Simulation summary

Pd$_3$Nb$_2$ [Fmmm] | PBEsol+DMFT | largest persistent d-electron local moment in the paramagnet 0.149 μB | maximum equal-time d-shell moment 1.760 μB | QP mass enhancement 1.130
Pt2CuGa [I4/mmm], (100) surface, 9.9 Å film | LDA (remark: doubtful: it includes the strain energy of another functional's geometry) | surface energy per unit area 2.24 J/m2
Ga$_2$InP$_2$Sb [Cm], neutral Sb on the In site, 36 atoms/cell | PBEsol | theoretical E$_{gap}$ (HOMO-LUMO) 0.130 eV
AlSr [R-3m] | r2SCAN | a-axis length 4.505 Å | length of lattice vector c 25.39 Å | D$_{calc}$ 2.559 g/cm3 | average nearest-neighbour interatomic distance 3.026 Å | smallest interatomic separation 2.601 Å; vs expt.: AlSr (phase not stated): density 2.782 g/cm³ (X-ray density)